| Compound | Case | Method | Remark | Bader charge of the reacting N atom at the transition state [e] | Bader charge of the reacting H atom at the transition state [e] | Bader charge of the reacting Al atom at the transition state [e] | Bader charge of the reacting C atom at the transition state [e] |
|---|---|---|---|---|---|---|---|
| NH₂/NH-terminated β-Si₃N₄(0001) (6.0 and 6.0 nm⁻², respectively) | reaction B-N-H* + AlMe3 → B-N-AlMe2* + CH4 (next cycle's ligand exchange; following N-H* + BCl3 → N-BCl2* + HCl and then N-BCl2* + NH3 → N-BCl(NH2)* + HCl and then N-BCl(NH2)* + NH3 → N-B(NH2)2* + HCl; the grafted B is bonded to one NH of the surface), simulation cell of area 1.50 nm² | r2SCAN+rVV10 | charges from the smooth valence density | -1.82 | 0.34 | 2.32 | -0.50 |